| Crystal | Symmetry | Case | Method | Remark | Lowest optical phonon at the zone centre (negative if imaginary) [cm⁻¹] |
|---|---|---|---|---|---|
| FeRh4Zn2Sn | P4/mmm | - | MACE-MPA-0 (machine-learned potential) | - | 93.40 |
| arsenic(III) chloride (AsCl3) | R-3 | 6 GPa | MACE-MPA-0+D3(BJ) (machine-learned potential) | - | 78.92 |
| Ag2Zn3In3 | R32 | - | hybrid DFT (HSE06) | - | 14.99 |
| Hf5TaNbC3 | P3m1 | - | MACE-MPA-0 (machine-learned potential) | - | -56.18 |
| Mg2CdHg3O6 | C2/m | - | DFT (r2SCAN) | - | 69.01 |
| NbAg4 | I4/m | - | PET-OMat-S (machine-learned potential) | - | 102.6 |
| iron palladium (FePd) | Pmma | - | DFT (PBEsol) | - | 94.51 |
| AuIn3P2Te2 | P-4m2 | - | SevenNet-l3i5 (machine-learned potential) | - | 18.27 |
| ScFeC2 | Amm2 | - | DFT (PBEsol) | - | 237.8 |
| C5H3Br2N | Fmm2 | - | BEEF-vdW | - | 24.95 |
| Ti2Cu2Co2ZnAl | P-4m2 | - | SevenNet-0 (machine-learned potential) | - | -35.47 |
| CoNi2InSb | P-6m2 | - | DFT (PBEsol) | - | 86.18 |
| V3W2Al | P4/mmm | - | hybrid DFT (HSE06) | - | 104.7 |
| LuAg2 | P6/mmm | - | DFT (PBEsol) | - | 59.41 |
| Na5PO4Te | P4/nmm | - | BEEF-vdW | - | 72.89 |
| Pt2Cu3 | R-3m | - | PET-OMat-S (machine-learned potential) | - | 44.99 |
| LaTaN2O | P4mm | - | SevenNet-l3i5+D3(BJ) (machine-learned potential) | - | 84.16 |
| SrAg2Te2 | I4/mmm | - | rev-vdW-DF2 | - | 49.08 |
| Au2CdSiS2Se2 | Fmm2 | - | DFT (PBEsol) | - | -35.59 |
| BaIr2Ga5 | Immm | - | PET-OMAD-S (machine-learned potential) | - | -49.59 |
| CsMg3ZnSbAs2 | Pmm2 | - | PET-OMat-S (machine-learned potential) | - | 26.25 |
| Mo3Ta5 | P4/mmm | - | PET-OMat-S (machine-learned potential) | - | 39.93 |
| Ta7Mo | I4/mmm | - | EAM (force field) | - | 96.05 |
| La2Co2O5 | Pbam | - | MACE-MPA-0 (machine-learned potential) | doubtful: it relaxed to a cell whose proportions differ from the given one's by over 8% | 36.77 |